Calculated properties

Q: What does VASP (PBE+U) give for Mo(100)|CaO|MnO?
A: The work function (WF) is 2.76 eV, the ordering energy (ΔE_ord) is 16.4 meV, the film stress is -6.19 N/m and the work of separation is 1.65 J/m2.

Task: estimate the VASP (PBE+U) result for the Ag(100)-supported MnO/NiO bilayer (MnO outermost).
Answer: work function (WF) 2.84 eV, ordering energy (ΔE_ord) 39.2 meV and work of separation 0.474 J/m2

Task: estimate the DFT code (PBE) result for Ag(100)|NiO|NiO at +1% strain.
Answer: work function (WF) 4.19 eV, ordering energy (ΔE_ord) 124 meV, film stress 5.67 N/m and work of separation 0.775 J/m2

Q: What does VASP (PBE+U) give for Pd(100)|MgO|NiO|MgO at −0.5% strain?
A: The work function (WF) is 3.39 eV, the ordering energy (ΔE_ord) is 80.0 meV and the work of separation is 0.669 J/m2.

Task: estimate the DFT code (PBE) result for Au(100)|MgO|NiO|MgO at −1% strain.
Answer: work function (WF) 3.46 eV, ordering energy (ΔE_ord) 207 meV and work of separation 0.496 J/m2

Q: What does VASP (PBE+U) give for Au(100)|MgO|NiO|MnO at +2% strain?
A: The work function (WF) is 3.61 eV, the ordering energy (ΔE_ord) is 31.5 meV and the work of separation is 0.426 J/m2.

Q: What does spin-polarised PBEsol give for Rh/Ni1/Co3/Ir2/Cu1 at −1.5% strain?
A: The work function (WF) is 5.07 eV and the work of separation of the capping layer is 5.44 J/m2.

Q: What does spin-polarised PBEsol give for Os/Co4/Zn2 at −2.5% strain?
A: The work function (WF) is 4.50 eV.

Q: What does VASP (PBE+U) give for Mo(100)|MnO|MgO at +1% strain?
A: The work function (WF) is 2.82 eV, the ordering energy (ΔE_ord) is -56.9 meV, the film stress is 3.76 N/m and the work of separation is 2.64 J/m2.

Task: estimate the Quantum ESPRESSO (ultrasoft) result for the Pt/Co3/Pd1/Cu1 stack under −2% strain.
Answer: work function (WF) 4.76 eV and work of separation of the capping layer 4.02 J/m2

Q: What does our DFT code (r2SCAN) give for Ag(100)|MgO|MgO|NiO?
A: The work function (WF) is 3.77 eV, the ordering energy (ΔE_ord) is 106 meV, the film stress is 3.54 N/m and the work of separation is 0.615 J/m2.

Task: estimate the spin-polarised PBEsol result for the −1%-strained Ir/Ni1/Co2/Ir1/Au1 heterostructure.
Answer: work function (WF) 5.46 eV and work of separation of the capping layer 6.01 J/m2

Task: estimate the VASP (PBE+U) result for the 1.2% compressively strained Ag(100)–MgO–MnO stack.
Answer: work function (WF) 2.90 eV, ordering energy (ΔE_ord) 37.5 meV and work of separation 0.388 J/m2

Q: What does VASP (PBE+U) give for MnO/MgO/W(100) under 2% compressive strain?
A: The work function (WF) is 2.44 eV, the ordering energy (ΔE_ord) is 5.65 meV, the film stress is 0.507 N/m and the work of separation is 2.26 J/m2.

Q: What does spin-polarised PBEsol give for Rh/Co3/Rh1/Zn1 at +2% strain?
A: The work function (WF) is 4.53 eV and the work of separation of the capping layer is 4.88 J/m2.

Q: What does spin-polarised PBEsol give for Re1-capped Co2 on Ru?
A: The work function (WF) is 5.43 eV and the work of separation of the capping layer is 7.00 J/m2.

Task: estimate the DFT code (r2SCAN) result for Pd(100)/NiO/NiO/NiO (ε = +2%).
Answer: work function (WF) 3.81 eV, ordering energy (ΔE_ord) 125 meV, film stress -7.41 N/m and work of separation 1.44 J/m2

Q: What does VASP (PBE+U) give for Mo(100)|CaO|MgO|MnO at −1% strain?
A: The work function (WF) is 2.66 eV, the ordering energy (ΔE_ord) is 21.4 meV, the film stress is -6.84 N/m and the work of separation is 1.57 J/m2.

Task: estimate the Quantum ESPRESSO (ultrasoft) result for the Rh/Co3/Cu1/Ag1 stack under +0.5% strain.
Answer: work function (WF) 4.65 eV and work of separation of the capping layer 3.83 J/m2

Q: What does Quantum ESPRESSO (ultrasoft) give for Pt/Co3/Ag1?
A: The work function (WF) is 4.63 eV.